DFT results

[r2SCAN] 4H-SiC, F on the C site adjacent to Ti on the Si site (FC–TiSi), 4H polytype, charge +3, C1 symmetry, atom: the defect's F, with 3 Si and 1 Ti as neighbours: Einstein frequency along the stiffest axis (all other atoms fixed) = 400 cm-1, middle principal Einstein frequency of the atom with the rest of the lattice held fixed = 230 cm-1, Einstein wavenumber along the softest principal axis (all other atoms fixed) = 208 cm-1
[r2SCAN] alpha-quartz SiO₂ in P3₂21, #154, N on the O site adjacent to S on the O site (NO–SO), charge 0, C1 symmetry, atom: the defect's N, with 2 Si as neighbours: Einstein frequency along the stiffest axis (all other atoms fixed) = 1009 cm-1, middle principal Einstein frequency of the atom with the rest of the lattice held fixed = 464 cm-1, Einstein wavenumber along the softest principal axis (all other atoms fixed) = 321 cm-1